DFT results

compound & symmetry & case & theory & remark & spin-up minus spin-down p occupation in the atom's PAW sphere [electrons] \\
\hline
sapphire (aluminum(III) oxide) & - & Rh$_{Al}$, charge +1, spin 1/2, about C1 symmetry, nucleus: O with 3 Al at 1.86 to 2.01 Å and 1 Rh at 1.95 Å, 1.95 Å from the atom with the most spin & HSE06 & - & 0.043 \\
monoclinic hafnium(IV) oxide & P2$_{1}$/c & In$_{Hf}$-Nb$_{Hf}$, charge +1, spin 1/2, about C1 symmetry, nucleus: O with 2 Hf at 2.14 to 2.23 Å and 1 In at 2.21 Å, with the most spin & HSE06 & - & 0.673 \\
c-diindium trioxide & - & Hf$_{In}$-O$_{i}$, charge 0, spin 1/2, on the In site with 6 O at a mean 2.19 Å, about C1 symmetry, nucleus: O with 1 Hf at 2.07 Å, 1 O at 2.09 Å and 2 In at 2.09 to 2.19 Å, 2.09 Å from the atom with the most spin & HSE06 & this charge is never the stable one & 0.339 \\
rutile GeO2 & P42/mnm & As on Ge's site next to a vacancy of O, charge 0, spin 1/2, about Cs symmetry, nucleus: O with 1 As at 1.90 Å and 2 Ge at 1.90 to 1.95 Å, 4.38 Å from the atom with the most spin & HSE06 & this charge is never the stable one & 0.014 \\
α-quartz SiO2 & P3221 & As on Si's site next to S on O's site, charge 0, spin 1/2, about C1 symmetry, nucleus: O with 1 Si at 1.63 Å and 1 As at 1.79 Å, 4.02 Å from the atom with the most spin & HSE06 & - & 0.151 \\
monoclinic ZrO2 & P21/c & F on O's site next to interstitial F, charge +1, spin 1/2, on the O site with 3 Zr at a mean 2.09 Å, about C1 symmetry, nucleus: O with 3 Zr at 2.06 to 2.16 Å, 2.45 Å from the atom with the most spin & HSE06 & - & 0.085 \\
ordered Hf$_{0.5}$Zr$_{0.5}$O$_{2}$ & Pc & Al$_{Hf}$-La$_{Zr}$, polar orthorhombic phase, Hf and Zr in alternate (001) planes, charge -1, spin 1/2, about C1 symmetry, nucleus: O with 2 Zr at 2.04 to 2.17 Å and 1 Hf at 2.13 Å, 4.57 Å from the atom with the most spin & HSE06 & this charge is never the stable one & 0.027 \\
cubic yttrium sesquioxide & Ia$\bar{3}$ & Al$_{Y}$-Al$_{Y}$, charge -1, spin 1/2, on the Y site with 6 O at a mean 2.28 Å and the Y site with 6 O at a mean 2.28 Å, about C1 symmetry, nucleus: O with 1 Al at 1.86 Å and 3 Y at 2.37 to 2.40 Å, 2.4 Å from the atom with the most spin & HSE06 & - & 0.007 \\
gallium mononitride (GaN) & - & Mn$_{Ga}$-S$_{N}$, charge 0, spin 5/2, about Cs symmetry, nucleus: N with 3 Ga at 1.91 Å and 1 Mn at 2.03 Å, 2.03 Å from the atom with the most spin & HSE06 & - & 0.019 \\
c-boron nitride & - & Ni$_{B}$, charge 0, spin 3/2, about Td symmetry, nucleus: N with 3 B at 1.53 Å and 1 Ni at 1.79 Å, 1.79 Å from the atom with the most spin, mean of 4 alike & HSE06 & - & 0.161 \\
aluminium nitride (AlN) & - & Ge$_{Al}$-S$_{N}$, charge -1, spin 1/2, about Cs symmetry, nucleus: N with 4 Al at 1.86 to 1.92 Å, 3.11 Å from the atom with the most spin, mean of 2 alike & HSE06 & - & 0.009 \\
diamond (carbon) & - & Mg$_{C}$-O$_{C}$, charge +1, spin 3/2, about Cs symmetry, nucleus: O with 2 C at 1.42 Å and 1 Mg at 1.72 Å, part of the defect, 2.09 Å from the atom with the most spin & HSE06 & the ground state is unsure & 0.070 \\
β-trisilicon tetranitride & - & Cd$_{Si}$, charge -1, spin 1/2, about Cs symmetry, nucleus: N with 3 Si at 1.72 to 1.74 Å, 2.73 Å from the atom with the most spin, mean of 2 alike & HSE06 & - & 0.018 \\
zircon-type hafnium(IV) silicate & - & F$_{O}$-Y$_{Hf}$, charge -1, spin 1/2, about Cs symmetry, nucleus: O with 1 Si at 1.64 Å and 2 Hf at 2.12 to 2.18 Å, 2.88 Å from the atom with the most spin & HSE06 & this charge is never the stable one & 0.033 \\
A-lanthanum sesquioxide & - & Hf$_{La}$-O$_{i}$, charge +2, spin 1/2, about C1 symmetry, nucleus: O with 1 O at 2.43 Å and 5 La at 2.65 to 2.77 Å, with the most spin & HSE06 & - & 0.592 \\
β-gallium sesquioxide & - & F$_{O}$-Fe$_{Ga}$, charge +1, spin 5/2, on the O site with 3 Ga at a mean 1.91 Å and the Ga site with 6 O at a mean 2.00 Å, about C1 symmetry, nucleus: O with 2 Ga at 1.84 to 1.85 Å and 1 Fe at 1.93 Å, 1.93 Å from the atom with the most spin & HSE06 & - & 0.096 \\